Simulation summary

r2SCAN meta-GGA gives an O atom (bonded to 3 In; 3.62 Å from the defect) at interstitial H (charge -1; as a hydroxyl; nearest metals In at 2.6 Å, Ga at 2.8 Å, In at 2.9 Å, Ga at 3.0 Å and In at 3.1 Å) in a-InGaZnO (In:Ga:Zn = 2:3:1) (remark: such values missed their lab check; a learned potential made the glass; metals trap two of the electrons, and in HSE06 such forms are almost never as stable as charge +1; includes a lasting rearrangement of the glass) a ¹⁷O quadrupole coupling constant (C_Q) of 5.30 MHz and a ηQ of 0.26.
LAK on r²SCAN geometries predicts that an O atom (bonded to 3 Ga; 3.70 Å from the defect) at an O vacancy with one H 2.4 Å away (charge -1; as H on metal; the missing O was bonded to 4 Ga; the metals nearest to the vacant site are Ga at 1.2 Å, Ga at 1.5 Å, Ga at 3.2 Å, Ga at 3.4 Å and Ga at 3.4 Å) in Ga2O3 in the amorphous phase (remark: such values missed their lab check; a learned potential made the glass; metals trap two of the electrons) has a ¹⁷O quadrupole coupling constant (C_Q) of 5.21 MHz.
LAK on r²SCAN geometries gives an O atom (bonded to 1 Ga and 3 Zn; 2.83 Å from the defect) at an O vacancy with one H 3.9 Å away (charge -1; as H on metal; the missing O was bonded to 1 Ga and 3 Zn; the metals nearest to the vacant site are Zn at 1.5 Å, Zn at 1.6 Å, Zn at 1.8 Å, Zn at 2.0 Å and Zn at 3.3 Å) in amorphous Ga-Zn oxide (Ga:Zn = 1:2) (remark: such values missed their lab check; a learned potential made the glass; metals trap two of the electrons, and in HSE06 such forms are almost never as stable as charge +1) a ¹⁷O quadrupole coupling constant (C_Q) of -1.48 MHz.
HSE06 on r²SCAN geometries gives an O atom (bonded to 3 Ga and 1 Zn; to 2 Ga and 1 Zn without the defect; 3.96 Å from the defect) at interstitial H (charge +1; as a hydroxyl; nearest metals Zn at 2.4 Å, Ga at 2.4 Å, Ga at 2.6 Å, Zn at 2.6 Å and Ga at 2.8 Å) in amorphous ternary oxide containing gallium and zinc in a mole ratio of 2 to 1 (remark: such values missed their lab check; a learned potential made the glass; includes a lasting rearrangement of the glass) a ¹⁷O quadrupole coupling constant (C_Q) of -2.71 MHz.
LAK on r²SCAN geometries predicts that an O atom (bonded to 2 Ga and 1 Zn; 3.03 Å from the defect) at an O vacancy holding one H (charge +1; as H on metal; the missing O was bonded to 4 Zn; nearest metals Zn at 2.0 Å, Zn at 2.0 Å, Zn at 2.9 Å, Zn at 2.9 Å and Zn at 3.3 Å) in a-InGaZnO (In:Ga:Zn = 1:3:6) (remark: such values missed their lab check; a learned potential made the glass) has a ¹⁷O quadrupole coupling constant (C_Q) of 5.35 MHz.
r2SCAN meta-GGA predicts that an O atom (bonded to 1 Ga and 2 Zn; 3.07 Å from the defect) at an O vacancy (charge +2; the missing O was bonded to 2 Ga and 1 Zn; nearest metals Zn at 1.6 Å, Ga at 2.2 Å, Ga at 2.6 Å, Zn at 3.2 Å and Ga at 3.3 Å) in amorphous ternary oxide containing gallium and zinc in a mole ratio of 1 to 1 (remark: such values missed their lab check; a learned potential made the glass; includes a lasting rearrangement of the glass; the sign means little, as η is near 1) has a ¹⁷O quadrupole coupling constant (C_Q) of 3.95 MHz and a ηQ of 1.
HSE06 on r²SCAN geometries gives an O atom (bonded to 1 In, 1 Ga and 1 Zn at 1.83 to 2.14 Å) in a-InGaZnO4 (cooling rate 3 K/ps) (pristine, quenched model 6) (remark: such values missed their lab check; a learned potential made the glass) a ¹⁷O quadrupole coupling constant (C_Q) of 4.27 MHz.
HSE06 on r²SCAN geometries gives an O atom (bonded to 4 In; to 3 In without the defect; 2.77 Å from the defect) at an O vacancy with one H 2.3 Å away (charge -1; as H on metal; the missing O was bonded to 3 In; the metals nearest to the vacant site are In at 1.3 Å, In at 2.0 Å, In at 2.5 Å, In at 3.7 Å and In at 3.8 Å) in amorphous ternary oxide containing indium and gallium in a mole ratio of 3 to 1 (remark: such values missed their lab check; a learned potential made the glass; the structure isn't a minimum in HSE06; it may ionize in a larger cell; metals trap two of the electrons, and in HSE06 such forms are almost never as stable as charge +1) a ¹⁷O quadrupole coupling constant (C_Q) of 1.74 MHz.
HSE06 on r²SCAN geometries predicts that an O atom (bonded to 3 In and 1 Ga; 2.27 Å from the defect) at an O vacancy holding one H (charge -1; as H on metal; the missing O was bonded to 4 In; nearest metals In at 2.0 Å, In at 2.2 Å, In at 2.4 Å, In at 2.6 Å and Ga at 3.4 Å) in amorphous ternary oxide containing indium and gallium in a mole ratio of 2 to 1 (remark: such values missed their lab check; a learned potential made the glass; it may ionize in a larger cell; metals trap two of the electrons, and in HSE06 such forms are almost never as stable as charge +1; includes a lasting rearrangement of the glass) has a ¹⁷O quadrupole coupling constant (C_Q) of 2.64 MHz.
HSE06 on r²SCAN geometries gives an O atom (bonded to 1 In, 1 Ga and 1 Zn at 1.83 to 2.18 Å) in a-InGaZnO (In:Ga:Zn = 1:1:2) (pristine, quenched model 8) (remark: such values missed their lab check; a learned potential made the glass) a ¹⁷O quadrupole coupling constant (C_Q) of 3.47 MHz.
HSE06 on r²SCAN geometries gives an O atom (bonded to 4 In at 2.11 to 2.64 Å) in In2O3 in the amorphous phase (pristine, quenched model 5) (remark: such values missed their lab check; a learned potential made the glass) a ¹⁷O quadrupole coupling constant (C_Q) of 2.17 MHz.
HSE06 on r²SCAN geometries gives an O atom (bonded to 1 In and 3 Zn; 3.09 Å from the defect) at an O vacancy (charge +2; the missing O was bonded to 2 In and 2 Zn; nearest metals Zn at 2.0 Å, In at 2.4 Å, Zn at 2.6 Å, In at 2.9 Å and Zn at 3.3 Å) in amorphous ternary oxide containing indium and zinc in a mole ratio of 1 to 5 (remark: such values missed their lab check; a learned potential made the glass) a ¹⁷O quadrupole coupling constant (C_Q) of 2.35 MHz.
HSE06 on r²SCAN geometries predicts that an O atom (bonded to 1 In and 3 Ga; 2.93 Å from the defect) at an O vacancy holding one H (charge +1; as H on metal; the missing O was bonded to 1 In and 2 Ga; nearest metals Ga at 2.1 Å, In at 2.5 Å, Ga at 2.6 Å, Ga at 3.2 Å and Ga at 3.4 Å) in a-InGaZnO (In:Ga:Zn = 1:4:1) (remark: such values missed their lab check; a learned potential made the glass) has a ¹⁷O quadrupole coupling constant (C_Q) of 3.09 MHz.
HSE06 on r²SCAN geometries predicts that an O atom (bonded to 3 In and 1 Zn; 2.70 Å from the defect) at an O vacancy with one H 2.8 Å away (charge -1; as H on metal; the missing O was bonded to 3 In; the metals nearest to the vacant site are In at 1.5 Å, In at 1.9 Å, In at 2.3 Å, In at 2.8 Å and In at 3.4 Å) in amorphous ternary oxide containing indium and zinc in a mole ratio of 5 to 1 (remark: such values missed their lab check; a learned potential made the glass; metals trap two of the electrons, and in HSE06 such forms are almost never as stable as charge +1) has a ¹⁷O quadrupole coupling constant (C_Q) of -2.05 MHz.
HSE06 on r²SCAN geometries predicts that an O atom (bonded to 2 In and 1 Ga; 2.97 Å from the defect) at interstitial H (charge -1; as a hydroxyl; nearest metals Ga at 2.4 Å, Ga at 2.5 Å, In at 3.1 Å, Ga at 3.3 Å and Ga at 3.3 Å) in a-InGaZnO (In:Ga:Zn = 1:2:1) (remark: such values missed their lab check; a learned potential made the glass; metals trap two of the electrons, and in HSE06 such forms are almost never as stable as charge +1; includes a lasting rearrangement of the glass) has a ¹⁷O quadrupole coupling constant (C_Q) of 5.61 MHz.
r2SCAN meta-GGA predicts that an O atom (bonded to 1 Ga and 2 Zn; 3.48 Å from the defect) at an O vacancy holding one H (charge +1; as H on metal; the missing O was bonded to 1 In, 1 Ga and 1 Zn; nearest metals Ga at 1.8 Å, In at 2.1 Å, Zn at 2.3 Å, Ga at 3.1 Å and In at 3.7 Å) in a-InGaZnO (In:Ga:Zn = 3:2:1) (remark: such values missed their lab check; a learned potential made the glass) has a ¹⁷O quadrupole coupling constant (C_Q) of 5.00 MHz and a ηQ of 0.59.
HSE06 on r²SCAN geometries gives an O atom (bonded to 2 In and 1 Ga; 2.85 Å from the defect) at an O vacancy holding two H (charge 0; as two H on metals; the missing O was bonded to 3 In and 1 Zn; nearest metals In at 2.2 Å, Zn at 2.2 Å, In at 2.3 Å, In at 2.5 Å and Ga at 3.2 Å) in a-InGaZnO (In:Ga:Zn = 4:1:1) (remark: such values missed their lab check; a learned potential made the glass) a ¹⁷O quadrupole coupling constant (C_Q) of 4.09 MHz.
r2SCAN meta-GGA predicts that an O atom (bonded to 2 In and 1 Ga; 3.28 Å from the defect) at an O vacancy with one H 2.4 Å away (charge -1; as H on metal; the missing O was bonded to 1 In and 2 Ga; the metals nearest to the vacant site are Ga at 1.3 Å, In at 1.9 Å, Ga at 2.2 Å, Ga at 3.6 Å and In at 3.6 Å) in amorphous ternary oxide containing indium and gallium in a mole ratio of 1 to 1 (remark: such values missed their lab check; a learned potential made the glass; metals trap two of the electrons, and in HSE06 such forms are almost never as stable as charge +1) has a ¹⁷O quadrupole coupling constant (C_Q) of 3.51 MHz and a ηQ of 0.64.
LAK on r²SCAN geometries predicts that an O atom (of a hydroxyl; neighbours Ga at 2.03 Å (which has 5 O), Ga at 2.03 Å (5 O), In at 2.15 Å (6 O); H at 0.971 Å; 0.97 Å from the defect) at an O vacancy holding two H (charge +2; as one H on metal and a hydroxyl; the missing O was bonded to 2 In and 1 Ga; nearest metals Ga at 1.9 Å, In at 2.7 Å, Ga at 3.0 Å, Ga at 3.2 Å and In at 3.4 Å) in amorphous ternary oxide containing indium and gallium in a mole ratio of 1 to 2 (remark: such values missed their lab check; a learned potential made the glass) has a ¹⁷O quadrupole coupling constant (C_Q) of -6.73 MHz and a ηQ of 0.35.
HSE06 on r²SCAN geometries gives an O atom (bonded to 2 In and 3 Zn; to 2 In and 2 Zn without the defect; 3.62 Å from the defect) at an O vacancy with one H 4.1 Å away (charge -1; as H on metal; the missing O was bonded to 2 In and 2 Zn; the metals nearest to the vacant site are Zn at 1.6 Å, In at 1.8 Å, In at 2.5 Å, In at 3.1 Å and Zn at 3.3 Å) in amorphous ternary oxide containing indium and zinc in a mole ratio of 1 to 1 (remark: such values missed their lab check; a learned potential made the glass; metals trap two of the electrons, and in HSE06 such forms are almost never as stable as charge +1) a ¹⁷O quadrupole coupling constant (C_Q) of 0.81 MHz.
r2SCAN meta-GGA gives an O atom (bonded to 3 Ga and 1 Zn; 3.61 Å from the defect) at interstitial H (charge -1; as H on metal; nearest metals Ga at 1.6 Å, Ga at 1.7 Å, Ga at 2.8 Å, Ga at 3.0 Å and Ga at 3.1 Å) in amorphous ternary oxide containing gallium and zinc in a mole ratio of 5 to 1 (remark: such values missed their lab check; a learned potential made the glass; usually not the lowest form at this charge) a ¹⁷O quadrupole coupling constant (C_Q) of 2.32 MHz and a ηQ of 0.85.
r2SCAN meta-GGA gives an O atom (bonded to 4 In at 2.18 to 2.24 Å) in a-InGaZnO (In:Ga:Zn = 10:1:1) (pristine, quenched model 7) (remark: such values missed their lab check; a learned potential made the glass) a ¹⁷O quadrupole coupling constant (C_Q) of -3.60 MHz and a ηQ of 0.56.
LAK on r²SCAN geometries predicts that an O atom (bonded to 2 In and 2 Zn; 2.84 Å from the defect) at interstitial H (charge +1; as a hydroxyl; nearest metals Zn at 2.4 Å, In at 2.5 Å, In at 2.6 Å, In at 2.7 Å and In at 3.0 Å) in a-InGaZnO (In:Ga:Zn = 5:1:6) (remark: such values missed their lab check; a learned potential made the glass; the structure isn't a minimum in HSE06) has a ¹⁷O quadrupole coupling constant (C_Q) of 1.66 MHz.
r2SCAN meta-GGA gives an O atom (bonded to 2 In and 1 Zn at 2.01 to 2.08 Å) in a-InGaZnO (In:Ga:Zn = 3:1:1) (pristine, quenched model 5) (remark: such values missed their lab check; a learned potential made the glass) a ¹⁷O quadrupole coupling constant (C_Q) of 6.16 MHz and a ηQ of 0.24.
HSE06 on r²SCAN geometries gives an O atom (bonded to 2 In and 2 Zn; 2.85 Å from the defect) at an O vacancy holding one H (charge +1; as H on metal; the missing O was bonded to 1 In and 2 Zn; nearest metals Zn at 1.9 Å, In at 1.9 Å, Zn at 2.4 Å, In at 3.4 Å and In at 3.5 Å) in amorphous ternary oxide containing indium and zinc in a mole ratio of 2 to 1 (remark: such values missed their lab check; a learned potential made the glass) a ¹⁷O quadrupole coupling constant (C_Q) of 3.98 MHz.
HSE06 on r²SCAN geometries predicts that an O atom (bonded to 3 In and 1 Zn at 1.97 to 2.25 Å) in a-InGaZnO (In:Ga:Zn = 5:1:3) (pristine, quenched model 5) (remark: such values missed their lab check; a learned potential made the glass) has a ¹⁷O quadrupole coupling constant (C_Q) of -2.07 MHz.
r2SCAN meta-GGA predicts that an O atom (bonded to 1 Ga and 3 Zn; 3.64 Å from the defect) at interstitial H (charge +1; as a hydroxyl; nearest metals Ga at 2.5 Å, Zn at 2.6 Å, Zn at 2.9 Å, Zn at 2.9 Å and Zn at 3.0 Å) in amorphous ternary oxide containing gallium and zinc in a mole ratio of 1 to 5 (remark: such values missed their lab check; a learned potential made the glass) has a ¹⁷O quadrupole coupling constant (C_Q) of 5.28 MHz and a ηQ of 0.25.